Simulation summary

According to r2SCAN+U, FeGa2VO6 (space group C2/c) has an electron DOS effective mass of 9.5 mₑ, an effective conduction band density of states (300 K) of 7.4e+20 cm^-3, an energy of the next same-spin conduction band above the lowest conduction band of 0.00 eV, a mh of 15 mₑ, a m*_DOS,h of 11 mₑ and a Nv at 300 K of 9.3e+20 cm^-3.
According to r2SCAN, Hf2Al3C4 (space group P63/mmc) (remark: metallic, and in good metals electrons carry most of the heat) has a Pugh ratio (K/G) of 1.23, a speed of sound (longitudinal) of 7.51 km/s, a transverse acoustic velocity of 4.69 km/s, an average acoustic velocity of 5.17 km/s, a T_Debye of 678 K and a minimal lattice thermal conductivity (k_min) of 1.8 W/(m·K).
According to r2SCAN+rVV10, Br6PuRb2 (space group P4/mnc, tetragonal) has an electron band mass of 17.00 mₑ.
At the HSE06 level, schaurteite (Ca3Ge(SO4)2(OH)6·3H2O) shows a theoretical minimum direct energy gap of 6.78 eV and a theoretical electronic band gap Eg with SOC included of 6.78 eV.
At the r2SCAN+U+rVV10 level, K2FeCl4 (space group P21) shows a total magnetic moment per atom of 0.00 μB per atom.
According to r2SCAN, CuFe4Ti (space group F-43m, cubic) has a saturation magnetization of 1.32 T and a spin polarization at the Fermi level of -72 %.
At the r2SCAN+rVV10 level, Br2Cl3RbTl4 (space group Immm, orthorhombic) shows an electron DOS effective mass of 1.2 mₑ, an effective conduction band density of states (300 K) of 3.1e+19 cm^-3, an energy distance from the lowest conduction band to the next of 0.19 eV, a mh of 0.76 mₑ, a m*_DOS,h of 1.7 mₑ and a Nv at 300 K of 5.7e+19 cm^-3.
At the r2SCAN+rVV10 level, Na2PuTe4Zr (space group P2/m, monoclinic) shows an ωp of 1.39 eV, a √⟨v_F²⟩ of 2.17 ×10⁵ m/s, a bulk resistivity × electron mean free path of 60.2 ×10⁻¹⁶ Ω m², a min. plasma freq. of 0.11 eV, a maximum Drude plasma frequency of 1.74 eV and a ρλ product along the best axis of 37.1 ×10⁻¹⁶ Ω m².
At the r2SCAN level, NaHoPd6O8 (space group Pm-3) shows an interband imaginary permittivity ε″ at 0.5 eV of 14, an interband imaginary permittivity ε″ at 0.75 eV of 7.0, an interband imaginary permittivity ε″ at 1 eV of 6.9, an interband imaginary permittivity ε″ at 1.25 eV of 14, an interband imaginary permittivity ε″ at 1.5 eV of 11 and an interband imaginary permittivity ε″ at 2 eV of 11.
According to r2SCAN, Au8GaIn2 (space group Immm, orthorhombic) has an interband imaginary permittivity ε″ at 3 eV of 8.0 and an interband imaginary permittivity ε″ at 5 eV of 4.2.
According to r2SCAN, Am2NbO6Yb (space group P21/c, monoclinic) has a shortest Nb–O bond length of 2.01 Å, a shortest Yb–O bond length of 2.25 Å and a shortest Am–O bond length of 2.42 Å.
At the r2SCAN level, Fe2NiCu (space group P4mm) shows a volume-specific absorption cross-section σ_abs/V of a small sphere in H₂O (400–700 nm) of 16 μm²/μm³ and a volume-specific absorption cross-section σ_abs/V of a small sphere in H₂O (700–1350 nm) of 4.5 μm²/μm³.
According to r2SCAN+rVV10 shifted to the HSE06 gap, C8H6Br4 (space group P21/c, monoclinic) has a refractive index extrapolated to infinite wavelength of 1.89, an electronic contribution to the dielectric constant of 3.58, a refractive index at 589 nm of 1.95, a birefringence in the long-wavelength limit of 0.249, a birefringence at 589 nm of 0.289 and an Abbe number Vd of 20.
At the r2SCAN level, AlMgPm3S7 (space group P63, hexagonal) shows a volume per atom of 22.0 Å^3/atom.
At the r2SCAN level, AlGaRh (space group I4mm, tetragonal) shows a shortest Rh–Al bond length of 2.61 Å and a shortest Rh–Ga bond length of 2.64 Å.
At the r2SCAN level, LaSc4S6 (space group Cmcm) shows a perceptual lightness L* of 40, a CIELAB a* of 22, a yellowness (b*) of -11 and a C*ab of 25.
According to r2SCAN, CuH2Rb (space group Fd-3m, cubic) has an E(VB) − E(VB−1) of 0.00 eV.
According to r2SCAN, HfSnTi4 (space group P6/mmm, hexagonal) has a modulus of rigidity of 63.1 GPa, a modulus of elasticity of 158 GPa, a Poisson coefficient of 0.26, a density ρ of 7.28 g/cc, a modulus of hydrostatic compression of 108 GPa and a universal elastic anisotropy index of 0.59.
According to r2SCAN+rVV10, wurtzite mercuric telluride has a volume-specific absorption cross-section σ_abs/V of a small sphere in H₂O (400–700 nm) of 8.3 μm²/μm³ and a volume-specific absorption cross-section σ_abs/V of a small sphere in H₂O (700–1350 nm) of 2.2 μm²/μm³.
At the r2SCAN level, Au8CaGa4 (space group I4/mmm, tetragonal) shows a density of electronic states at εF of 0.32 per eV per atom.
At the r2SCAN level, KS8Ti6 (space group P-3, trigonal) shows a volume-specific absorption cross-section σ_abs/V of a small sphere in H₂O (400–700 nm) of 26 μm²/μm³ and a volume-specific absorption cross-section σ_abs/V of a small sphere in H₂O (700–1350 nm) of 9.8 μm²/μm³.
According to r2SCAN, InBO2 (space group P41) has a 2p orbital population per O atom (occupied states) of 4.9 and an occupied O 2p band center relative to the valence band maximum of -5.08 eV.
At the r2SCAN level, BBi2Pt6 (space group C2/m, monoclinic) shows an average interband ε₂ between 800 and 2500 nm of 44.
At the r2SCAN+rVV10 level, C2H6NO4RbS2 (space group P21/c) shows an absolute value of the nuclear quadrupole coupling constant of nitrogen of 4.19 MHz and a highest ν_NQR(N) of 3.92 MHz.